DFT results

Formula & System & Method & Remark & Vertical detachment energy of the anion [eV] \\
\hline
gaseous Cu(acac)(NCMe) & name: (acetonitrile)(acetylacetonato)copper & PBE0-D3(BJ)//ωB97X-D3(BJ) & not checked against measurements; the ion is at best metastable & 1.15 \\